{"formula": "Fm-3m Ir(110) on F-43m BAs(110)", "xc": "r2SCAN+rVV10 with HSE06 band edges", "remark": "this method failed a lab check: a barrier's change between two metals on one substrate", "n-type SBH [eV]": 1.25, "p-type SBH [eV]": 0.504}